GW (G0W0 from HSE06) gives Ga2Al3InN6 [P1, no. 1] a median photon energy of the optical transitions of 9.691 eV. M08-HX predicts that HgSiO3 [R-3c, no. 167] has a median photon energy of the optical transitions of 15.53 eV. M06-SX predicts that Li2AgPSe4 [I-42m, no. 121] has a median photon energy of the optical transitions of 6.607 eV. HSE gives YLuTa2O8 [I-4, no. 82] a median photon energy of the optical transitions of 10.82 eV. rev-vdW-DF2 predicts that CoC4N6 (cobalt dicyanamide) [P42/mnm, no. 136] (remark: doubtful) has a median photon energy of the optical transitions of 5.535 eV. r²SCAN predicts that CdMg3ZnO5 [P1] has a median photon energy of the optical transitions of 8.722 eV and a ΔE_mix vs. I-4 CdZn4O5 and I-4 CdMg4O5 of -3.621 meV/atom. r²SCAN predicts that Zn4S3Se [Cm] has a median photon energy of the optical transitions of 6.558 eV. HSE gives Ba2Y2AgAuTe6 [Amm2, no. 38] a median photon energy of the optical transitions of 4.615 eV. MN15-L predicts that AgSbSe [Pnma] has a median photon energy of the optical transitions of 2.922 eV. r²SCAN gives Cu2ZnGeSe4 (copper zinc germanium selenide) [Fmm2, no. 42] a median photon energy of the optical transitions of 3.301 eV. HSE predicts that MgAs2P2 [P21/c, no. 14] has a median photon energy of the optical transitions of 5.096 eV and a ΔE_mix vs. P21/c MgP4 and P21/c MgAs4 of 35.02 meV/atom. GGA-PBEsol gives Bi2SnO5 [Cmc21, no. 36] a median photon energy of the optical transitions of 6.078 eV. evGW0@r2SCAN gives ZrW2O8 (zirconium tungstate) [C2/m, no. 12] a median photon energy of the optical transitions of 9.230 eV. r²SCAN gives Na5LiBi2O8 [Cmmm, no. 65] a median photon energy of the optical transitions of 5.655 eV. GGA-PBEsol predicts that Pb2Sn2SeTe3 [Cm, no. 8] has a median photon energy of the optical transitions of 1.652 eV. TM predicts that rh-indium oxide has a median photon energy of the optical transitions of 7.244 eV. evGW0@r2SCAN predicts that Cd4S3Te [Cm, no. 8] has a median photon energy of the optical transitions of 6.048 eV. PBE0-1/3 predicts that Sn4Hg2S3Te3 [Pm, no. 6] has a median photon energy of the optical transitions of 3.760 eV. HSE predicts that BiSb3O2S4 [Cm, no. 8] has a median photon energy of the optical transitions of 4.430 eV. HSE predicts that ZnSe (zinc selenide) [C222, no. 21] has a median photon energy of the optical transitions of 5.542 eV. r²SCAN predicts that Cd2TaNbO7 [Cm, no. 8] has a median photon energy of the optical transitions of 8.150 eV and a ΔE_mix vs. C2/m Cd2Nb2O7 and C2/m Cd2Ta2O7 of -0.159 meV/atom. Hartree-Fock predicts that CsTlCu2Ti2Se6 [Pm, no. 6] has a median photon energy of the optical transitions of 11.03 eV. r²SCAN gives ThTlAuSe3 [Cmcm, no. 63] a median photon energy of the optical transitions of 4.425 eV. r2SCAN+rVV10 gives Hf at the Zr position (Hf_Zr) in ZrTeSe4 [P2/m, no. 10] (1 in 4) a median photon energy of the optical transitions of 2.742 eV.